Calculated properties

formula  space group  method  result
La2Te  I4/mmm  r2SCAN+rVV10  ρ_calc 7.07 g cm⁻³; formation energy with respect to competing phases -8 meV per atom; crystal binding energy relative to isolated atoms 4.89 eV per atom; total density of states (TDOS) at EF 0.88 per eV per atom
TlPb2Se3  Immm  r2SCAN+rVV10  ρ_calc 8.35 g cm⁻³; formation energy with respect to competing phases 27 meV per atom; crystal binding energy relative to isolated atoms 3.32 eV per atom; total density of states (TDOS) at EF 0.29 per eV per atom
Na2Zn2O3  P43212  r2SCAN  ρ_calc 4.21 g cm⁻³; formation energy with respect to competing phases -16 meV per atom; crystal binding energy relative to isolated atoms 3.53 eV per atom
BaNb4O6  P4/mmm  r2SCAN  ρ_calc 6.96 g cm⁻³; formation energy with respect to competing phases -3 meV per atom; crystal binding energy relative to isolated atoms 6.74 eV per atom; total density of states (TDOS) at EF 0.21 per eV per atom
Zr3Zn3O  Fd-3m  r2SCAN  ρ_calc 7.32 g cm⁻³; formation energy with respect to competing phases 14 meV per atom; crystal binding energy relative to isolated atoms 4.54 eV per atom; total density of states (TDOS) at EF 0.60 per eV per atom
Mn3GaC  Pm-3m  r2SCAN  ρ_calc 6.50 g cm⁻³; formation energy with respect to competing phases -5 meV per atom; crystal binding energy relative to isolated atoms 4.19 eV per atom; total density of states (TDOS) at EF 0.46 per eV per atom
CuHg2AlTe4  Pmn21  r2SCAN  ρ_calc 6.67 g cm⁻³; formation energy with respect to competing phases 9 meV per atom; crystal binding energy relative to isolated atoms 2.49 eV per atom
CdZnSeS  R3m  r2SCAN  ρ_calc 5.01 g cm⁻³; formation energy with respect to competing phases 86 meV per atom; crystal binding energy relative to isolated atoms 2.79 eV per atom